Simulation summary

r2SCAN gives GaPdY$_2$ (P2$_1$/m, no. 11) an interband contribution to ε$_2$ at 3 eV of 5.8 and an interband contribution to ε$_2$ at 5 eV of 7.3.

HSE06 gives ZrTe$_2$S (P2$_1$/m, no. 11) a bandgap calculated with spin–orbit coupling (SOC) of 0.00 eV.

r2SCAN predicts that Pb$_2$GeF$_8$ (C2/m, no. 12) has an average Pb Bader charge of 1.66 e, an average Ge Bader charge of 2.81 e and an average F Bader charge of -0.77 e.

r2SCAN+rVV10 gives C$_6$H$_{17}$GeN$_3$S$_3$ (P-1, no. 2) a VB1–VB2 splitting of 0.01 eV.

r2SCAN predicts that Al$_2$CuZr$_8$ (P4/mmm, no. 123) has a mean atoms-in-molecules (AIM) basin volume for Zr of 20.0 Å^3, a mean atoms-in-molecules (AIM) basin volume for Cu of 24.6 Å^3 and a mean atoms-in-molecules (AIM) basin volume for Al of 23.6 Å^3.

r2SCAN+U predicts that VNa$_2$OF$_4$ (C2/c, no. 15) has an electric field gradient (EFG) V$_{zz}$ at vanadium nuclei of 5.07 ×10²¹ V/m², a vanadium electric field gradient (EFG) asymmetry parameter of 0.08, a V NQCC (absolute value) of 6.38 MHz, a highest V NQR frequency of 1.37 MHz, an electric field gradient (EFG) V$_{zz}$ at oxygen nuclei of -1.80 ×10²¹ V/m² and an oxygen electric field gradient (EFG) asymmetry parameter of 0.11.

r2SCAN predicts that Ru$_3$La$_4$C$_5$ (C2/m, no. 12) has a C 2p electron count per atom (filled states) of 3.1 and a band center ε_2p − E$_F$ of occupied C states of -4.45 eV.

r2SCAN+rVV10 gives C$_{28}$H$_{20}$Cl$_6$FeN$_4$ (P-1, no. 2) an elastic tensor component C$_{24}$ of 1.0 GPa, an elastic tensor component C$_{25}$ of 1.4 GPa, an elastic tensor component C$_{26}$ of 1.3 GPa, an elastic tensor component C$_{34}$ of 4.2 GPa, an elastic tensor component C$_{35}$ of 0.4 GPa and an elastic tensor component C$_{36}$ of -0.3 GPa.

r2SCAN shifted to the HSE06 gap gives TlDy2CuS4 (Cmcm, #63) (remark: 4f levels left out) a calculated absorption onset energy minus bandgap of 0.57 eV, a direct absorption onset at α = 10 μm⁻¹ of 3.64 eV, an α at 589 nm (direct transitions only) of 0.00 per μm and an ideal solar cell efficiency η (thickness L = 0.5 μm, direct absorption) of 8.4 %.

r2SCAN+rVV10 predicts that KCs$_3$Sb$_2$O$_5$ (Cm, no. 8) has an electron DOS effective mass of 1.3 m_0, a CB effective density of states at 300 K of 3.6e+19 cm^-3, an energy separation to the next conduction band of 0.18 eV, an effective mass of a hole (m*$_h$) of 2.2 m_0, a hole DOS mass m$_{dh}$ of 2.1 m_0 and an effective density of states for holes at T = 300 K of 7.5e+19 cm^-3.

r2SCAN predicts that Hg$_4$Mg$_2$PuCe (R-3m, no. 166) has a plasma frequency of 2.79 eV, a √⟨v_F²⟩ of 3.16 ×10⁵ m/s, a product of resistivity and mean free path of 23.3 ×10⁻¹⁶ Ω m², a smallest intraband plasma frequency of 2.59 eV, a maximum plasma frequency of 2.88 eV and a ρλ along the most favorable axis of 22.2 ×10⁻¹⁶ Ω m².

r2SCAN+rVV10 gives AlTe$_2$ (C2/m, no. 12) a ΔE$_{hull}$ of 99 meV/atom, an atomization energy per atom of 3.26 eV per atom, a density of 5.12 g/cm^3 and a ΔE$_f$ with SOC of -0.338 eV per atom.